First-principles data

compound & functional & result \\
\hline
oxygen adsorbed on Zr(0001) after dosing 3 L O₂ at 350 K & kinetic Monte Carlo on PET-MAD (a learned potential) & oxygen coverage 0.62 ML \\
a Σ3(111) grain boundary in Mo with C in hole 3 & r2SCAN (our DFT code, on a learned potential's structure) & specific resistance 0.9995 fΩ m² \\
O-doped Co Σ5(210) GB (interstitial site 1) & DFT-r2SCAN & segregation energy per defect -0.904 eV; boundary energy 0.38 J/m²; excess volume 0.643 Å; specific resistance 1.024 fΩ m² \\
a-Ti₀.₃₃Si₀.₆₇/Si interface model 1 with P_Si in plane 4 (site 1, 4 Si in the first shell) & r2SCAN (VASP, unrelaxed, k points: 4) & segregation energy from the bulk -0.492 eV; shift of the electron barrier -0.797 eV \\
N migration along the Si²⁺–O–Si³⁺ bridge at the Si(001)/SiO₂ interface (model B, across site 24, Si–O–Si bond angle 152°) & PET-MAD (a learned potential) & formation energy relative to the atom in crystalline Si 2.70 eV; migration barrier 0.0220 eV \\
O/Ru(0001) & HSE06 (VASP) & O adsorption energy at 1/4 ML -2.85 eV; O adsorption energy from 1/4 to 1/2 ML -2.13 eV; O adsorption energy from 1/2 to 1 ML -1.74 eV; change in work function at 1/4 ML 0.44 eV \\
Se migration along O-Si⁴⁺-O at the Si(001)/SiO₂ interface (model B, around site 21, Si-O-Si angles 150° and 141°) & DFT-HSE06 & formation energy relative to the atom in crystalline Si 2.20 eV; energy change in the hop -0.993 eV; migration barrier 0.416 eV \\
sample 1 of the a-Ti₀.₃₃(Si,Ge)0.67/Si₀.₅Ge₀.₅ contact stack with S in place of Ge in the film (site 1, coordination shell of 1 Ti, 3 Ge and 1 Si) & r2SCAN (VASP, relaxed) & segregation energy from the bulk -2.32 eV; shift of the electron barrier -0.0557 eV; volume added by the dopant 18.2 Å³ \\